First-principles data

DD-r2SCAN gives substitutional Au on the Ti site in rutile titanium dioxide (net spin moment: 1 μB for charge -2, 0 μB for charge -3, metastable defect configuration for charge -2) (remark: depends on the cell's size; the host also self-traps holes; a lower state was found; such barriers missed their lab check, and real ones can be far lower) a Marcus hole-capture barrier, q = -3 of 1.32 eV.

optB88-vdW//rev-vdW-DF2 predicts that Si2H6 adsorbed on the Ni/Si-terminated (111) surface of NiSi precovered with 1.9 dmap per nm² (1.54 nm² cell, dmap: 1-dimethylamino-2-propoxide) (remark: the same calculation in rev-vdW-DF2 missed its lab check on clean surfaces; an adsorbed state may be short-lived; the layer has a lower arrangement that the search missed; the clean surface's cell may differ in width) has a shift in adsorption energy vs. the clean surface (positive if weaker) of -0.09 eV.

r²SCAN gives an O vacancy near the interface of ZrO2/SiO2 on Si(001) (1.8 Å into the amorphous ZrO2 from interface 3, the second interface of SiO2 with ZrO2, at a site bonded to 3 Zr) (remark: one site in one model; a lower structure may be missing; the same calculation in HSE06 missed its lab check) a spacing of the (q/q−1) and (q+1/q) charge transition levels, U_eff = ε(q/q−1) − ε(q+1/q), at q = +1 of 0.32 eV.

r2SCAN on r2SCAN+rVV10 geometries predicts that an In atom (bonded to 3 I, and to 3 O of the surface) of intact adsorbed InI3 on hydroxyl-covered (0001) face of alpha-Al2O3 bearing 15.3 bridged OH groups per square nanometre (adsorbate coverage of 0.73 per nm²) has a ground-state Bader charge of In of 1.51 e, an atoms-in-molecules (AIM) charge on In with the core vacancy present and its charge counted of 1.74 e and a change in adsorbate Bader electron population from the ground state to the core-hole state (overestimates electron transfer) of 0.21.

HSE06 gives substitutional Pt on the Ge site in rutile germania (P4_2/mnm) (charge +1, spin 1/2, about D2h symmetry, nucleus: Ge with 6 O at 1.85 to 1.92 Å, 3.48 Å from the atom with the most spin, mean of 4 alike) (remark: the isotropic part lacks core polarization) an isotropic component of the germanium-73 hyperfine tensor of 2.06 MHz and a ⁷³Ge anisotropic hf coupling A_aniso (A∥ = A_iso + 2A_aniso) of -0.05 MHz.

DD-PBE0 on HSE06 geometries gives a H interstitial defect adjacent to substitutional Li on the Mg site in rock-salt magnesium oxide (q = -1, S = 1/2, approximately C_3v symmetry) (remark: this charge is never the stable one) a summed spin population Σρ(H) of 0.54 electrons, a summed spin population Σρ(Li) of 0.01 electrons, a summed spin population Σρ(Mg) of 0.02 electrons and a summed spin population Σρ(O) of 0.43 electrons.

r2SCAN with HSE06 band edges gives a Fe interstitial defect in ordered Mg0.125Zn0.875Se (F-43m) (atomically ordered alloy, growth limit most favourable to defect formation, iron chemical potential of 0 eV measured from the element) (remark: a lower state may be missing; not checked against measurements) an E_f(q = +2, EF = E_VBM) of -0.13 eV, an E_f(q = +1, EF = E_VBM) of 0.94 eV, an E_f(q = 0, EF = E_VBM) of 3.38 eV and a formation energy ΔEf with the Fermi level at the center of the bandgap of 2.19 eV.

DD-RSH-CAM gives interstitial W in Al7BN8 (Cm) (an ordered alloy) (remark: a lower state may be missing; spin-orbit coupling matters here, and is left out; less sure for a partly filled d or f shell; a charge may not be stable; the carriers may be the host's own; this method missed its lab check) a trap level Et − Ev (-/2-) of 5.17 eV and a trap depth Ec − Et (-/2-) of 0.72 eV.

r2SCAN molecular dynamics gives the recoil ejection of As from the surface of clean (110) surface of GaAs (θ = 50° from the outward normal, φ random over open azimuths, highest atom As with 3 As-Ga surface bonds, ER = 10.06 eV, 1.35 nm² cell, T = 0 K, one trajectory) a normal kinetic energy of the As atom at 139.68 fs of 0.98 eV and a normal kinetic energy of the As atom at 175.7 fs of 0.73 eV.

harmonic transition-state theory on rev-vdW-DF2 predicts that Si3H8* → SiH3SiHSiH3* + H* on tetragonal WSi2(112), Si-terminated, 9.6 CO nm⁻² precoverage (slab cell with a surface area of 1.24 nm²) (remark: this method missed its lab check on clean surfaces' barriers; the surface itself rearranges; the layer rearranges into a lower form than its reference; the layer has a lower arrangement that the search missed; counts from the reactant's rearranged layer; the top may be too high, as its layer is in a higher form than the reactant's; the search may have missed a lower arrangement of the layer; may include a further rebuilding of the surface; the layer is metastable) has a log10 of the forward rate constant in s⁻¹ at 200 °C of -10.8, a log10 of the forward rate constant in s⁻¹ at 300 °C of -6.8 and a log10 of the forward rate constant in s⁻¹ at 400 °C of -4.1.

HSE06 gives substitutional Au on the Ga site in 3C-gallium phosphide (charge +1, spin 3/2, about Td symmetry, nucleus: Ga with 4 P at 2.35 to 2.37 Å, 3.85 Å from the atom with the most spin, mean of 12 alike) (remark: the ground state is unsure) a ∫(ρ↑ − ρ↓) dV over the atom's Voronoi cell of 0.015 electrons, a spin-up minus spin-down s occupation in the atom's PAW sphere of -0.002 electrons, a l = 1 component of the spin population in the atom's PAW sphere of 0.007 electrons and an integrated d spin density inside the atomic PAW sphere of 0.011 electrons.

PBEsol on HSE06 geometries gives a H interstitial defect adjacent to substitutional Sc on the Hf site in ferroelectric orthorhombic hafnia (charge -1, spin 1/2, about C1 symmetry, nucleus: O with 1 H at 1.03 Å, 1 Sc at 2.14 Å and 2 Hf at 2.18 to 2.30 Å, 1.03 Å from the atom with the most spin) (remark: this charge is never the stable one; the electron may be partly the host's own) a ¹⁷O hyperfine coupling (Axx + Ayy + Azz)/3 of -83.1 MHz, an electron–nuclear dipolar coupling constant T for ¹⁷O (A∥ = A_iso + 2T) of -13.3 MHz, an eQV_zz/h at the ¹⁷O nucleus of -5.46 MHz and a ∫(ρ↑ − ρ↓) dV over the atom's Voronoi cell of 0.082 electrons.

HSE06 predicts that interstitial H near the interface of pseudomorphic In0.5Ga0.5As on InP(001) (8.9 Å into the In0.5Ga0.5As from interface 1, bonded to 1 As at charge +1, bonded to 1 Ga at charge -1, Fermi level at the VBM of In0.5Ga0.5As, against H2 molecules) (remark: one site in one model; not checked against measurements) has an E^f (q = +1) of 0.61 eV, an E^f (q = 0) of 1.70 eV and an E^f (q = -1) of 2.12 eV.

r²SCAN gives Cu at the coherent interface of Rh(111) with Ru(0001) (one solute atom per 0.75 nm², matched at 1:1 surface cells, rotated by 0°, Ru strained by -0.6% and -0.6%) (remark: not checked against measurements; an idealized interface, with no sites tried inside the Ru; the host has moments that may be an artifact; the conductor would break within itself first) an E_seg^FS, solute from a bulk substitutional site in Rh to the Rh fracture surface (negative = binding) of -0.36 eV.

DD-PBE0 on HSE06 geometries predicts that substitutional Ir on the Ga site in beta-gallium(III) oxide (C2/m) (charge +2, spin 1, on the Ga site with 6 O at a mean 2.00 Å, about Cs symmetry, nucleus: Ga with 6 O at 1.91 to 2.11 Å, 3.13 Å from the atom with the most spin, mean of 2 alike) (remark: the isotropic part lacks core polarization) has a Fermi contact term for ⁶⁹Ga of -10.7 MHz and a b(⁶⁹Ga) (axial hf term, A∥ = a + 2b) of 0.34 MHz.

r2SCAN on HSE06 geometries gives a vanadium interstitial defect adjacent to a substitutional Au dopant in diamond cubic silicon (Fd-3m) (charge +1, spin 1/2, about C2v symmetry, nucleus: Si with 4 Si at 2.36 to 2.37 Å, 4.73 Å from the atom with the most spin, mean of 2 alike) (remark: the ground state is unsure; may be spin-contaminated; the isotropic part lacks core polarization) a ²⁹Si Fermi contact term of 22.1 MHz and an axial spin-dipolar term b of the ²⁹Si A-tensor (A∥ = a_iso + 2b) of 3.74 MHz.